First-principles data

Al6MoTi (space group No. 123), neutral N interstitial (N_i), 32 atoms per supercell, pure elements as reference / DFT-LDA (remark: doubtful: it includes the strain energy of another functional's geometry) / formation energy E_f: -0.92 eV
Cu2HgS2SnTe2 (space group No. 42) / hybrid DFT (HSE06) / electronic DOS in a window of about ±0.4 eV centered on the Fermi energy: 0.031 states/eV per atom
CuO7Rb4Si2 (space group No. 2), neutral native Rb interstitial (Rb_i), 28 atoms per supercell, pure elements as reference / WC (remark: doubtful: it includes the strain energy of another functional's geometry) / formation energy E_f: -0.33 eV
AsBaCu (space group No. 194), neutral Cu vacancy (VCu), calculated in a cell of 24 atoms / DFT (PBEsol) / electronic DOS in a window of about ±0.4 eV centered on the Fermi energy: 0.241 states/eV per atom
ordered Sn0.375Si0.125Ge0.5 (space group No. 38) / r²SCAN+D3(BJ) / electronic DOS in a window of about ±0.4 eV centered on the Fermi energy: 0.068 states/eV per atom
ordered Hf0.5Zr0.5O2 (space group No. 125) / TM (remark: doubtful: it includes the strain energy of another functional's geometry) / mixing energy relative to ZrO2 and HfO2 in the P4/nbm structure: 3.704 meV/atom
Mg4Zn3 (space group No. 191), Mg-site In (InMg) (14-fold site), on 1 of 24 sublattice sites / DFT (PBEsol) / electronic DOS in a window of about ±0.4 eV centered on the Fermi energy: 0.321 states/eV per atom
Al2C (space group No. 194), (10-10)-oriented surface, film thickness 13.5 Å / DFT (PBEsol) / electronic DOS in a window of about ±0.2 eV centered on the Fermi energy: 0.073 states/eV per atom
Pd3In (space group Pm-3m), Be substituting for In, 1 in 8 / DFT (PBEsol) / ΔE_sub: 1.46 eV
HfPbS2Te2, sheet / DFT (r2SCAN) / a-axis lattice constant: 3.954 Å / unit-cell parameter b: 6.813 Å / mean nearest-neighbour (NN) spacing: 2.673 Å / out-of-plane distance between the outermost atoms: 3.757 Å / mean Pb–neighbor distance (4 nearest neighbors): 2.812 Å
Nb7ReRh8 (space group No. 69), closely spaced impurity pair / MS0 (remark: doubtful: it includes the strain energy of another functional's geometry) / E(pair) − E(isolated defects): 0.450 eV
BiGa2Sb (space group No. 115), Bi-site Sn (SnBi), on 1 of 8 sublattice sites / DFT (r2SCAN) / a-axis lattice constant: 4.389 Å / average bond length at the dopant site (4 nearest neighbors): 2.632 Å / relative change in volume per atom: -0.859 %